Compound	System	Theory	Remark	Initial-state zinc 1s core-electron binding energy minus its mean value in the film without defects [eV]	Initial-state Zn 1s core-level shift (CLS) from the same atom's binding energy in the pristine structure [eV]
amorphous InGaZnO4	Zn atom (bonded to 5 O; 3.54 Å from the defect) at an O vacancy holding one H (charge +1; as H on metal; the missing O was bonded to 1 In, 2 Ga and 1 Zn; nearest metals Ga at 1.9 Å, Zn at 2.1 Å, In at 2.3 Å, Ga at 2.5 Å and Ga at 2.9 Å)	r2SCAN meta-GGA	not checked against measurements; a learned potential made the glass; without the cell's charged background, about 0.2 eV higher per unit of positive charge; with the core hole its sign may differ	0.27	0.37